Q: What does BEEF-vdW give for La incorporated on the Ba sublattice in Ba<sub>2</sub>Pt<sub>3</sub>ZnSi<sub>4</sub> in C222, orthorhombic (1 in 6)?
A: The electronic DOS in a window of about ±0.4 eV centered on the Fermi energy is 0.455 states/eV per atom.

Q: What does PBEsol give for Ba<sub>8</sub>La in I4/mmm, tetragonal?
A: The electronic DOS in a window of about ±0.4 eV centered on the Fermi energy is 1.736 states/eV per atom.

Task: estimate the r²SCAN result for WCo<sub>2</sub>Ni in I4/mmm, tetragonal.
Answer: electronic DOS in a window of about ±0.4 eV centered on the Fermi energy 1.059 states/eV per atom, arithmetic mean of the Voigt and Reuss shear moduli 134.5 GPa, Hill-averaged Young's modulus 350.1 GPa, C<sub>11</sub> 402.0 GPa, C<sub>12</sub> 238.5 GPa and C<sub>13</sub> 236.3 GPa

Q: What does PBEsol give for Ti<sub>3</sub>Ta<sub>2</sub>Al<sub>2</sub>C<sub>3</sub> in R-3m, rhombohedral?
A: The electronic DOS in a window of about ±0.4 eV centered on the Fermi energy is 0.312 states/eV per atom.

Task: estimate the r²SCAN result for a neutral Si vacancy (next to 1 Nb, 5 Si and 4 Ti) in HfTiNbSi6 in Cm (36-atom cell).
Answer: electronic DOS in a window of about ±0.4 eV centered on the Fermi energy 0.522 states/eV per atom

Task: estimate the HSE06 result for a neutral La vacancy in La2Ir3RhGe4 in P-4m2 (30-atom cell).
Answer: electronic DOS in a window of about ±0.4 eV centered on the Fermi energy 0.423 states/eV per atom

Q: What does r²SCAN give for a neutral Cl monovacancy in AmCl<sub>3</sub> in P6<sub>3</sub>/m, hexagonal (24-atom cell) (remark: doubtful)?
A: The electronic DOS in a window of about ±0.4 eV centered on the Fermi energy is 0.494 states/eV per atom and the degree of spin polarisation around E<sub>F</sub> is 100 %.

Task: estimate the LDA result for a neutral He interstitial in ZrWGe in Pnma, orthorhombic (24-atom cell).
Answer: electronic DOS in a window of about ±0.4 eV centered on the Fermi energy 0.442 states/eV per atom

Task: estimate the r²SCAN+rVV10 result for a neutral Al monovacancy in Pt<sub>2</sub>CuAl<sub>2</sub> in P4/mbm, tetragonal (30-atom cell).
Answer: electronic DOS in a window of about ±0.4 eV centered on the Fermi energy 0.243 states/eV per atom

Q: What does HSE06 give for Cu<sub>3</sub>CoSe<sub>4</sub> in P-43m, cubic?
A: The electronic DOS in a window of about ±0.4 eV centered on the Fermi energy is 0.429 states/eV per atom, the degree of spin polarisation around E<sub>F</sub> is 25.30 % and the largest local spin magnetic moment μ<sub>spin</sub> is 2.087 Bohr magnetons.

Q: What does r²SCAN give for Sn incorporated on the Au sublattice in L12 AuCu<sub>3</sub> in Pm-3m, cubic (1 in 8)?
A: The electronic DOS in a window of about ±0.4 eV centered on the Fermi energy is 0.280 states/eV per atom.

Q: What does r²SCAN give for Fe incorporated on the Ti sublattice (site 1 of 2) in HfTi<sub>5</sub>Nb<sub>2</sub>N<sub>8</sub> in I4/mmm, tetragonal (20% Fe) (remark: doubtful)?
A: The electronic DOS in a window of about ±0.4 eV centered on the Fermi energy is 0.446 states/eV per atom, the degree of spin polarisation around E<sub>F</sub> is -4.05 %, the net magnetic moment of the simulation cell (spin only) is 3.634 Bohr magnetons and the largest local spin magnetic moment μ<sub>spin</sub> is 3.320 Bohr magnetons.